Simulation summary

| formula | space group | method | mean distance from Mg to its 6 nearest neighbours [Å] |
|---|---|---|---|
| MgGeO$_{3}$ (magnesium metagermanate) | No. 12 | DFT (PBEsol) | 2.083 |